Within N12, Hf substituting for Sc in ScNiZn4 (Pmma) (1 in 4) (remark: doubtful: it includes the strain energy of another functional's geometry) is found to have a substitution energy of 0.4 eV. A rhodium atom occupying a tantalum lattice site (Rh(Ta)) in TaB2 (P-3m1) (sublattice concentration 1/18) was studied in PBEsol, where its substitution energy equals 1.8 eV. B substituting for Ga (next to 4 Sb) in InGa3P2Sb2 (P-4m2) (1 in 12) was studied in optB88-vdW, where its substitution energy equals 1.5 eV. Within r2SCAN, an indium atom occupying a zinc lattice site (In(Zn)) in ZnSr2Te2F2 (P-4m2) (sublattice concentration 1/4) is found to have a substitution energy of 1.2 eV. Within PBEsol, a zinc atom occupying an indium lattice site (Zn(In)) (site 6 of 6) in In3P2Sb (Cm) (sublattice concentration 1/18) (remark: doubtful) is found to have a substitution energy of 0.0 eV. Within HSE06, In substituting for Al (site 2 of 3) in La2Au3AgAl4 (C222) (1 in 12) is found to have a substitution energy of 0.5 eV. Ga substituting for Al in HfRhPtAl (I-4m2) (1 in 8) was studied in r2SCAN+D3(BJ)-ATM+SOC, where its substitution energy equals 0.4 eV. Within vdW-DF3-opt2, a bismuth atom occupying a mercury lattice site (Bi(Hg)) in ordered Hg0.25Zn0.75Te (Pmn21) (sublattice concentration 1/4) (remark: doubtful: it includes the strain energy of another functional's geometry) is found to have a substitution energy of 1.2 eV. Within r2SCAN+D3(BJ), a germanium atom occupying a carbon lattice site (Ge(C)) in ScLiC2O6 (R-3) (sublattice concentration 1/8) is found to have a substitution energy of 1.0 eV. Within optB88-vdW, an indium atom occupying an antimony lattice site (In(Sb)) in IrHf6Sb2 (P31m) (sublattice concentration 1/6) (remark: doubtful: it includes the strain energy of another functional's geometry) is found to have a substitution energy of 1.1 eV. Within LDA, Br substituting for Te (6-fold site) in Bi3Te2S (P-3m1) (1 in 12) (remark: doubtful: it includes the strain energy of another functional's geometry) is found to have a substitution energy of -0.6 eV. Within r2SCAN+rVV10, an aluminum atom occupying a tantalum lattice site (Al(Ta)) in wolframite-type TaGaO4 (sublattice concentration 1/4) is found to have a substitution energy of 5.1 eV. A phosphorus atom occupying a nitrogen lattice site (P(N)) in CsC2N2I3 (Pmmn) (sublattice concentration 1/8) was studied in PBEsol (remark: doubtful: the cell isn't fully relaxed), where its substitution energy equals 1.7 eV. Ag substituting for Zn (11-fold site) in LaPt4Zn6 (P-6m2) (1 in 18) was studied in HSE06 (remark: doubtful: it includes the strain energy of another functional's geometry), where its substitution energy equals 1.0 eV. Within HSE06, a selenium atom occupying a phosphorus lattice site (Se(P)) (site 1 of 2) in La5P4S (C2/m) (sublattice concentration 1/12) is found to have a substitution energy of -1.1 eV. Zr substituting for Sr in SrSiO3 (Pm-3m) (1 in 8) was studied in r2SCAN, where its substitution energy equals 4.6 eV. An iridium atom occupying an aluminum lattice site (Ir(Al)) in AlB2 (P6/mmm) (sublattice concentration 1/24) was studied in optPBE-vdW (remark: doubtful), where its substitution energy equals 1.0 eV. Within r2SCAN+D3(BJ), Cd substituting for Zn (site 2 of 3) in Ca2Pt3PdZn4 (P-4m2) (1 in 16) is found to have a substitution energy of 0.5 eV. An antimony atom occupying a sulfur lattice site (Sb(S)) (site 3 of 4) in ordered PtSSe0.75Te0.25 (Pm) (sublattice concentration 1/8) was studied in LDA (remark: doubtful: it includes the strain energy of another functional's geometry), where its substitution energy equals 0.5 eV. A cadmium atom occupying a bismuth lattice site (Cd(Bi)) (3-fold site) in pilsenite (Bi4Te3) (R-3m) (sublattice concentration 1/16) was studied in PBEsol, where its substitution energy equals 0.9 eV. Within LDA, a vanadium atom occupying a niobium lattice site (site 1 of 2) in NbS3-I (sublattice concentration 1/8) (remark: doubtful: it includes the strain energy of another functional's geometry) is found to have a substitution energy of 0.7 eV. A tellurium atom occupying an arsenic lattice site (Te(As)) (site 3 of 3) in Al5BN3As3 (P3m1) (sublattice concentration 1/12) was studied in LDA (remark: doubtful: it includes the strain energy of another functional's geometry), where its substitution energy equals 1.1 eV. A lead atom occupying an indium lattice site (Pb(In)) (site 1 of 5) in ordered In2.5Al0.5N2As (P3m1) (sublattice concentration 1/15) was studied in HSE06 (remark: doubtful: it includes the strain energy of another functional's geometry), where its substitution energy equals 1.0 eV. Pb substituting for Ba in BaUO4 (Pbcm) (1 in 4) was studied in SCAN+rVV10, where its substitution energy equals 5.0 eV.